Computed values

crystal; symmetry; system; theory; result
Zn₆Cu₅Pt; Immm, orthorhombic; neutral Cu on the Zn site (Cu_{Zn}) (next to 7 Cu, 1 Pt and 4 Zn), periodic cell with 36 atoms; HSE06; density of states within about 0.4 eV of the Fermi level 0.223 states/eV per atom
Ag₃Ni₅; Fmmm, orthorhombic; -; MACE-MPA-0 (machine-learned potential); "shear modulus (Hill average) 51.35 GPa; Young's modulus (Hill average) 136.2 GPa; highest zone-centre vibration of the computed cell 231.4 cm⁻¹; Poisson's ratio (Hill average) 0.326; longitudinal speed of sound in a polycrystal 4.589 km/s; transverse speed of sound in a polycrystal 2.330 km/s"
Rb₂N₃I; P4/mbm, tetragonal; N-site Ge (Ge_{N}) (5-fold site), 1/12 substitution; r2SCAN+D3(BJ)-ATM; "net spin moment of the cell 1 μB; largest spin moment on one atom 0.140 μB"
SnAuNiSb; -; (112̄0) thin film, ~10 Å thick, indexed on the ordered crystal's axes, outermost Sn replaced by Pb; HSE06; work function 4.37 eV